Computed values

compound & space group & system & functional & remark & magnetic moment [μB per atom] \\
\hline
IrLa$_2$Ca & - & (11$\bar{2}$0) surface slab, about 8 Å thick (on the ordered crystal's own axes), with Y for the outermost Ca & HSE06 & - & 0.20 \\
Ga$_6$FeY$_2$ & Fm$\bar{3}$m & - & r2SCAN & - & 0.23 \\
trirutile-type nickel(II) antimonate (100) surface & - & 7.0 Å film & HSE06 & - & 0.22 \\
K2OsBr6 & C2/m & (001) surface, 17.8 Å film & HSE06 & - & 0.22 \\
MgPt2Ni & I4/mmm & - & r2SCAN & - & 0.34 \\
Cr$_2$W (001) surface & I4/mmm & 4.4 Å film & r2SCAN & - & 2.01 \\
AuPd$_3$Cr (001) surface & C2/c & 9.0 Å film & HSE06 & not the ground state & 0.81 \\
CoAl5 & P-3m1 & (10-10) surface, 4.9 Å film & PBEsol & doubtful & 0.06 \\
Cu$_5$PtCo$_3$ & Fmm2 & - & r2SCAN & - & 0.66 \\
ZnCo$_3$ (11$\bar{2}$0) surface & P$\bar{6}$m2 & 7.5 Å film & HSE12s & doubtful: the cells may be in different spin or electronic states, so their differences needn't come from the stated change & 1.48 \\
Co$_4$Rh (110) surface & I4/mmm & 3.6 Å film & r2SCAN & - & 1.83 \\
PtNi3 & I4/mmm & (100) surface, 5.4 Å film & r2SCAN & - & 0.74 \\
Co$_3$Fe$_2$Ge (10$\bar{1}$0) surface & P$\bar{3}$m1 & 10.3 Å film & r2SCAN & - & 1.82 \\
PtPdCo$_4$Ni$_2$ & Pm & - & TM & - & 1.11 \\
MnPt7Si2 & I4/mmm & (100) surface, 3.9 Å film & r²SCAN+rVV10 & not the ground state & 0.49 \\
rocksalt plutonium bismuthide & - & - & HSEsol & not the ground state & 2.58 \\